DFT results

lithium hydride in Fm-3m, ε_biax = -2.4% in the (111) plane | MACE-MPA-0 (machine-learned potential) | energy relative to the unstrained cell 3.699 meV/atom | mean in-plane stress, positive in tension -3.342 GPa
zincblende cadmium(II) sulfide in F-43m | DFT (r2SCAN) | hole mass (harmonic mean over directions) 0.347 m_e | melting point 1515 K [experiment: CdS (P63mc): hole mass 0.8 m_e (density-of-states), melting point 1475 °C (maximum melting point)]
Cd8SnSiGe2 in I4/mmm | DFT-PBEsol | density of states within about 0.4 eV of the Fermi level 0.248 states/eV per atom
Sc2GaN3 in P-3m1, on the lattice of Sc2InN3 | DFT-PBE | lowest optical phonon at the zone centre (negative if imaginary) 50.48 cm⁻¹ | mean electronic relative permittivity 10.19